crystal, space group, functional, Reuss-averaged bulk modulus B_R at 300 K (r2SCAN+vdW) [GPa]
potassium sodium telluride (KNaTe), Pnma, "r2SCAN+rVV10, Reuss's bound at 300 K", 18.2